Calculated properties

At the PET-OMAD-S (machine-learned potential) level, a tantalum atom occupying a niobium lattice site (Ta$_\text{Nb}$) in AlB2-type NbB$_2$ (1-in-8 doping, with +1.2% equibiaxial strain parallel to (0001)) shows a substitution energy of 0.15 eV.
According to PET-MAD-S 1.6 (machine-learned potential), I substituting for S in CdHgSTe (space group R3m) (1 in 7) has a substitution energy of -0.34 eV.
According to PET-OMat-S+D3(BJ) (machine-learned potential), a tin atom occupying an indium lattice site (Sn$_\text{In}$) in InGaMgO$_4$ (space group R3m, No. 160) (1 out of 4) has a substitution energy of 0.77 eV.
At the DFT-PBEsol level, a silicon atom occupying an antimony lattice site (Si$_\text{Sb}$) (next to 1 Ga and 3 In) in In$_2$Ga$_3$As$_3$Sb$_2$ (space group P1, No. 1) (1 out of 6) (remark: doubtful) shows a substitution energy of 0.65 eV.
At the rev-vdW-DF2 level, a bromine atom occupying a tellurium lattice site (Br$_\text{Te}$) (next to 3 W) in WMoTe$_4$ (space group P$\bar{6}$m2, No. 187) (1-in-16 doping, with +1% equibiaxial strain parallel to (0001)) shows a substitution energy of 0.20 eV.
According to DFT-r2SCAN, a nitrogen atom occupying a carbon lattice site (N$_\text{C}$) in GeSiCSn (space group R3m, No. 160) (1 out of 7) has a substitution energy of -0.35 eV.
According to DFT-PBEsol, a silicon atom occupying an arsenic lattice site (Si$_\text{As}$) (site 2 of 3) in Ga$_5$AlP$_3$As$_3$ (space group Pm, No. 6) (1 out of 6) has a substitution energy of 1.57 eV.
According to PET-OMat-S (machine-learned potential), a tin atom occupying a molybdenum lattice site (Sn$_\text{Mo}$) (site 2 of 2) in delta-MoN (space group P6$_3$mc, No. 186) (1 out of 16) has a substitution energy of 4.52 eV.
At the PBE+D3(BJ) level, Sb substituting for Te in MoReS3Te (space group P3m1) (1 in 4) shows a substitution energy of -0.19 eV.
At the DFT-PBEsol level, a sulfur atom occupying a phosphorus lattice site (S$_\text{P}$) in zincblende AlP (space group F$\bar{4}$3m, No. 216) (1 out of 16) shows a substitution energy of 0.12 eV.
At the DFT-PBE level, a ruthenium atom occupying an indium lattice site (Ru$_\text{In}$) (next to 1 As and 3 P) in In$_3$P$_2$As (space group P3m1, No. 156) (1 out of 12) shows a substitution energy of 1.50 eV.
According to PET-OMat-S (machine-learned potential), a molybdenum atom occupying a ruthenium lattice site (Mo$_\text{Ru}$) in Ru$_2$CoNiAl$_4$ (space group R$\bar{3}$m, No. 166) (1 out of 8) has a substitution energy of 2.09 eV.